Computed values

formula  case  functional  remark  surface excess stress per side of the slab, parallel to the 5.06 Å cell axis (negative if compressive) [N/m]  excess stress per surface transverse to the 5.06 Å cell edge (positive values tensile) [N/m]  magnitude of the excess shear force per unit length per face along the 5.06 Å cell edge [N/m]
free-standing (101) slab of polar orthorhombic (Pca21) ZrO₂ with 4 cation layers  polar c axis, bare surfaces  r²SCAN+rVV10  not checked against measurements; includes the effect of the field from its faces' net charge  -2.99  2.36  0.02
t-Hf₀.₅Zr₀.₅O₂ (110) slab in vacuum (P42/nmc, 6 cation layers)  alternating Hf/Zr planes, 2 Cl substituting for each of 1 O per 26 Å² per side, indexed to a 3.6 × 3.6 × 5.2 Å cell  r²SCAN+rVV10  not checked against measurements; the film left that phase as it relaxed, and what it became depends on the search  -4.69  -5.32  0.01